Calculated properties

With DFT (r2SCAN), we obtain for Mg5Ag6Zn (#71) an Ag–Zn nearest-neighbor distance of 2.74 angstrom and a Mg–Ag nearest-neighbor distance of 2.80 angstrom.

Calculations on BiSnF5 (#15) with DFT (r2SCAN) yield a cell volume per atom of 20.0 Å³ per atom.

With r2SCAN+rVV10, we obtain for CsAg2SbCl6 (#146) an electron effective mass in the ab plane of 1.4 m_e and an electron mass parallel to the c-axis of 5.4 m_e.

Calculations on YbZnIn (#194) with DFT (r2SCAN) yield a ratio of absorption cross-section to particle volume for a small sphere suspended in water at wavelengths of 400 to 700 nm of 24 μm²/μm³ and a ratio of absorption cross-section to particle volume for a small sphere suspended in water at wavelengths of 700 to 1350 nm of 4.7 μm²/μm³.